Calculated properties

We ran GLLB-SC on trigonal BaBeAsH [#156] and found that its calculated smallest direct gap is 3.418 eV.
When tetragonal CaSnO2S [#99] is calculated with HSE06, the calculated smallest direct gap is 1.920 eV.